Formula & Symmetry & Case & Functional & Remark & Result \\
\hline
pre-reactive complex for gas-phase ligand exchange between IrF$_{6}$ and SiH$_{2}$Cl$_{2}$ to form IrClF$_{5}$ and SiH$_{2}$ClF & - & quartet & PBE0-D3(BJ)//ωB97X-D3(BJ) & not checked against measurements; strong spin-orbit coupling is left out & enthalpy at 298 K relative to the separated reactants 48.7 kJ/mol \\
a-SiO$_{2}$ (4.1 OH/nm²) & - & C atom (in C6H20AlN3; bonded to 3 H and N; C-N 1.45 Å; one of 2 alike) of reacted Al(NMe2)3 (turned into C6H20AlN3 (with H2 from the slab, on O)), coverage 0.69 per nm² & r2SCAN ΔSCF on r2SCAN+rVV10 geometries & its lab check passed, but had no case like this; one small patch, and a learned potential made the glass; the surface is metastable, as it has a lower form; other products may be lower & core-level C 1s binding energy (from the vacuum level of the adsorbate-free surface, calibrated to one measured line) 291.08 eV \\
corundum (Al$_{2}$O$_{3}$) & - & interstitial W atom (W$_{i}$), in its lowest form at each charge & r2SCAN & the supercell may bias an open shell's anisotropy; not checked against measurements & slope of the formation energy with tensile biaxial strain in the (001) plane (charge +1, Fermi level at the valence band top) -416 meV/%; slope of the formation energy with tensile strain under uniaxial stress along [100] (charge +1, Fermi level at the valence band top, minimum over orientations) -163 meV/%; slope of the formation energy with tensile strain under uniaxial stress along [100] (charge +1, Fermi level at the valence band top, maximum over orientations) -137 meV/% \\
free-standing ZrO$_{2}$ slab (parent phase: polar orthorhombic Pca21, orientation: (011), cation layers: 8) & - & polar axis c, with 1 H2O taken up on each face and 1 × (H⁺ taken off on the positive face and H⁺ added on the negative face) per 38 Å² cell & r2SCAN+rVV10 & the same calculation in HSE06 missed its lab check; sensitive to the arrangement of H; the k-mesh can miss a band edge & ionisation energy (from the bulk band edge, polarization's positive face) 7.25 eV; ionisation energy (from the bulk band edge, polarization's negative face) 7.13 eV \\
ordered Hf$_{0.5}$Zr$_{0.5}$O$_{2}$ & Pc, #7 & Hf-site Mg paired with O-site F (MgHf–FO), polar orthorhombic phase, Hf and Zr in alternate (001) planes, charge -1, on the O site with 2 Hf at 2.04 to 2.13 Å and 1 Zr at 2.17 Å, atom: Mg with 1 F at 2.09 Å and 6 O at 2.10 to 2.50 Å, part of the defect & HSE06 ΔSCF on r2SCAN geometries & such values missed their lab check, which had only other elements; the frozen core may make Mg's shifts 10 to 20% too large & core-level Mg 2p binding-energy shift (relative to Mg on Hf's site at charge -2) 0.39 eV \\
gas-phase reaction Pt(acac)2 → Pt(acac)(CH3) + CH3C(O)CHCO & - & acac: acetylacetonate & PBE0-D3(BJ) & a bond opens before this saddle, over an unknown barrier & magnitude of the transition state's imaginary frequency 458 cm-1; C-C distance in the transition state (breaking bond) 1.743 Å; Pt-O distance in the transition state (breaking bond) 1.986 Å; Pt-C distance in the transition state (forming bond) 2.195 Å \\
the aqueous reaction CH3C(O)OOH + H10OSi5 (SMILES O[SiH]1[SiH2][SiH2][SiH2][SiH2]1) → CH3COOH + H10O2Si5 (SMILES O[SiH]1O[SiH2][SiH2][SiH2][SiH2]1) & - & undissociated molecules at 1 mol/L in pure water, no explicit solvent & r2SCAN-D4/SMD//B3LYP-D4 & checked against only a few measurements & Gibbs energy of reaction at 25 °C -506.6 kJ/mol \\
β-ZrF4(-111) & - & reaction Zr* + 4 F* + 4 SiCl4(g) → Zr vacancy + ZrCl4(g) + 4 SiFCl3(g) at a top Zr atom (originally bonded to 6 F), 1.80 nm² cell & rev-vdW-DF2//r2SCAN+rVV10 & r2SCAN+rVV10 missed its lab check on which materials etch & overall reaction energy per atom removed 0.99 eV \\
reaction [SbCl(OH)$_{5}$]⁻(aq) ⇌ [SbOCl(OH)$_{4}$]²⁻(aq) + H⁺(aq) & - & - & r2SCAN-D4/SMD//B3LYP-D4 with no outer waters and a literature proton hydration energy & the same calculation in ωB97M-V/SMD missed its lab check; the method's mean absolute error on like measurements is 4.0 log units & pKa at 25 °C 20.4 \\
3C-SiC & - & C-site Nb (NbC), charge +1, Nb relaxed off the site, no free-carrier scattering, 1e20 defects/cm³ & r2SCAN + T-matrix and Boltzmann transport & this method missed its lab check on dopants that give free carriers; the defect's scattering is probably a little low; may not be converged in the phonon mesh & lattice thermal conductivity at 300 K (with only the defect's force-constant change) 224 W/(m K) \\
gas-phase reaction of NbF$_{5}$ with CH$_{3}$CH(CH$_{3}$)OH to form Nb(CH$_{3}$CH(CH$_{3}$)O)F$_{4}$ by proton transfer and HF elimination & - & - & PW6B95-D3(BJ)//ωB97X-D3(BJ) & the same calculation in ωB97M-V missed its lab check on transition metals' reaction enthalpies & reaction enthalpy at 298 K -7.4 kJ/mol \\
the gas-phase dissociative electron attachment e⁻ + GeMe3(dmae) → GeMe3 + dmae⁻ & - & dmae: 2-dimethylaminoethoxo & ωB97M-V//ωB97X-D3(BJ) & not checked against measurements & thermochemical threshold energy at 0 K 2.28 eV \\
non-crystalline In–Ga–Zn oxide with [In]:[Ga]:[Zn] = 5:1:6 & - & O atom (bonded to 1 In and 3 Zn; 3.01 Å from the defect) at an O vacancy holding one H (charge -1; as H on metal; the missing O was bonded to 1 In, 1 Ga and 1 Zn; nearest metals Ga at 1.6 Å, In at 2.2 Å, Zn at 2.9 Å, In at 3.3 Å and In at 3.5 Å) & r2SCAN & not checked against measurements; a learned potential made the glass; it may ionize in a larger cell; metals trap two of the electrons, and in HSE06 such forms are almost never as stable as charge +1; without the cell's charged background, about 0.2 eV higher per unit of positive charge; with the core hole its sign may differ & initial-state O 1s binding-energy shift (relative to its element's mean in the defect-free film) 0.24 eV; initial-state O 1s binding-energy shift (relative to the same atom without the defect) -0.09 eV \\
ordered Ga$_{0.125}$Al$_{0.875}$N & Cm, #8 & Al-site Pt (PtAl), an ordered alloy, on the 2a site with 4 N neighbours at a mean 1.90 Å & r2SCAN with HSE06 band edges & - & lowest stable charge -3 e \\
reaction [WO$_{2}$(O$_{2}$)(OH)]⁻(aq) ⇌ [WO$_{3}$(O$_{2}$)]²⁻(aq) + H⁺(aq) & - & ligand, in any protonation state: peroxide & DLPNO-CCSD(T)/CBS//B3LYP-D4 plus ωB97M-V/SMD solvation with no outer waters and a literature proton hydration energy & the same calculation in ωB97M-V/SMD missed its lab check; the method's mean absolute error on like measurements is 4.4 log units & pKa at 25 °C 12.0 \\
bixbyite In$_{2}$O$_{3}$ & - & In vacancy (VIn), on the In site with 6 O neighbours at a mean 2.18 Å, net spin 1 μB at charge -2 and 0 μB at charge -3, in a metastable form at charge -2 & DD-r2SCAN & one charge is never the lowest (negative U); such barriers missed their lab check, and real ones can be far lower & classical capture barrier from the configuration-coordinate curves (electron capture at charge -2) 0.00 eV; Marcus capture barrier (electron capture at charge -2) 0.00 eV \\
Pt(111) with its terrace covered by 5.6 Cl per nm² & - & etch step *PtCl + *Cl → PtCl2(g) (the Pt is an adatom, and takes Cl from the terrace), 1.07 nm² cell & r2SCAN+rVV10 & not checked against measurements; its electronic state is in doubt & reaction energy (to the adsorbed products, before desorption) -0.13 eV; reaction energy (to the adsorbed product in its lowest form found) -0.48 eV \\
gaseous CH2OH & - & name: hydroxymethyl radical & PBE0-D3(BJ)//ωB97X-D3(BJ) & not checked against measurements & vertical ionization energy 8.21 eV \\
β-Si3N4 & P63/m & P on Si's site next to a vacancy of N, charge -1, spin 1/2, on the N site with 3 Si at a mean 1.74 Å, about C1 symmetry, nucleus: Si with 4 N at 1.71 to 1.74 Å, 3.03 Å from the atom with the most spin & DD-PBE0 on HSE06 geometries & this charge is never the stable one; the isotropic part lacks core polarization & isotropic ²⁹Si hyperfine coupling a -29.3 MHz; axial ²⁹Si hyperfine coupling b (A∥ = a + 2b) -1.87 MHz \\
electron-impact fragmentation of Mo(O$_{2}$CH)$_{2}$ gas into the positive ion Mo(O$_{2}$CH)⁺ and the negative ion O$_{2}$CH⁻ & - & - & r2SCAN-D4//ωB97X-D3(BJ) & not checked against measurements & thermochemical threshold energy at 0 K 8.75 eV \\
wurtzite GaN & P63mc & Cd on Ga's site next to interstitial H, charge 0, Cs symmetry, local vibrational mode: the highest of 4, mainly a stretch of N-H & r2SCAN & - & share of the mode's kinetic energy (on the defect's H) 0.94; share of the mode's kinetic energy (on an N 1.02 Å from the defect's H) 0.06; angle of the motion from the c axis (for the defect's H) 71 degrees \\
Ta$_{6}$Ga$_{5}$ & P6$_{3}$/mmc, #194 & r2SCAN structure & r2SCAN with spin–orbit coupling + Boltzmann transport with a constant relaxation time & the same calculation in r2SCAN missed its lab check on Hall coefficients for a constant mean free path & ordinary weak-field Hall coefficient at 295 K (negative if electron-like) (field along a) 8.68 ×10⁻¹⁰ m³/C; ordinary weak-field Hall coefficient at 295 K (negative if electron-like) (field along c) 5.20 ×10⁻¹⁰ m³/C; ordinary weak-field Hall coefficient at 295 K (negative if electron-like) (averaged over directions) 7.52 ×10⁻¹⁰ m³/C \\
amorphous InGaZnO4 & - & O atom (bonded to 1 In, 1 Ga and 1 Zn; 3.51 Å from the defect) at an O vacancy (charge 0; the missing O was bonded to 1 In, 1 Ga and 1 Zn; nearest metals In at 1.6 Å, Ga at 1.6 Å, Zn at 2.7 Å, Zn at 3.1 Å and Ga at 3.4 Å) & LAK on r2SCAN geometries & such values missed their lab check; a learned potential made the glass & quadrupole coupling C_Q of ¹⁷O 4.99 MHz \\
Al at the Σ13 (510)[001] symmetric tilt grain boundary in fcc Cu & - & one solute atom per 0.98 nm² & r2SCAN & not checked against measurements & free-surface segregation energy from a substitutional site in bulk Cu (negative if bound) (solute left where the cleavage finds it) -0.07 eV \\
aqueous Si-N bond-breaking etch reaction between two HF molecules and the Si(NHSiH$_{3}$)$_{2}$F-NHSiH$_{3}$ cluster model of SiN_x & - & 3 further explicit waters, etchant at 1 mol/L, its parts already together, an alternative to the lowest path found, associative path & PBE0-D3(BJ)/SMD//B3LYP-D4 & this method missed its lab check; ωB97M-V's Si-N barriers are far below those from measured etch rates & Gibbs energy barrier at 25 °C (largest rise from the reactants or any minimum reached first) 50.3 kJ/mol \\
Ni(PF$_{3}$)$_{3}$* → Ni(PF$_{3}$)$_{2}$* + PF$_{3}$* over Ni-terminated δ-Ni$_{2}$Si (100) (b < a < c) & - & - & harmonic transition-state theory on RPBE//rev-vdW-DF2 & a reactant or product has no intact minimum & log10 of the backward rate constant in s⁻¹ (300 °C, per site at unit coverages) 5.5 \\
Pd$_{2}$Si & P-62m, #189 & randomly distributed Pd_Si substitutional defects, 5.8 per 100 lattice sites, or 17% of the Si sites & PBEsol & many defects may have changed form on relaxing & typical distance from Si to the nearest Si 3.48 Å; typical distance from Si to the nearest Pd 2.37 Å; typical distance from Pd to the nearest Pd 2.71 Å \\
the gas-phase dissociation MgCl(NMe2) → Mg(NMe2) + Cl & - & - & ωB97M-V//ωB97X-D3(BJ) & not checked against measurements & bond dissociation energy at 0 K 4.91 eV \\
non-crystalline In–Ga–Zn oxide with [In]:[Ga]:[Zn] = 2:3:1 & - & O atom (bonded to 2 Ga and 1 Zn; 3.97 Å from the defect) at interstitial H (charge +1; as a hydroxyl; nearest metals Ga at 2.4 Å, Ga at 2.5 Å, Ga at 2.8 Å, Ga at 2.8 Å and In at 3.2 Å) & HSE06 on r2SCAN geometries & such values missed their lab check; a learned potential made the glass & quadrupole coupling C_Q of ¹⁷O 4.02 MHz \\
anatase TiO$_{2}$ & - & Ti-site Y (YTi) & r2SCAN & this charge state isn't settled & Bader charge of the Y atom (defect charge +3) 2.26 e; Bader charge of the Y atom (defect charge +2) 2.25 e; Bader charge of the Y atom (defect charge +1) 2.25 e \\
one V atom on substrate-free monolayer 1H-MoS$_{2}$ with one vacant Mo site & - & - & HSE06+rVV10 on r2SCAN+rVV10 geometries & not checked against measurements; a trap on the path costs more to leave; leaving the opening costs more; this method shows no barrier at that structure & barrier to pass through the sheet from where it lands -0.13 eV \\
the reaction CH3N(C)CH3* → CH3N(C)CH2* + H* on Co(0001) & - & - & rev-vdW-DF2 & - & C-H distance in the transition state (breaking bond) 1.54 Å; magnitude of the transition state's imaginary frequency (rigid slab) 993 cm-1; net Bader charge on the adsorbate in the transition state -0.55 e; zero-point correction to the forward barrier -0.16 eV \\